Computed values

Task: estimate the DFT-PBE result for Al3GaO6 (space group Cm).
Answer: energy of mixing from Ga2O3 and Al2O3 in the C2/m structure 13.91 meV/atom

Task: estimate the WC result for ordered Al0.5Ga1.5O3 (space group Cm, no. 8).
Answer: energy of mixing from Ga2O3 and Al2O3 in the C2/m structure -6.539 meV/atom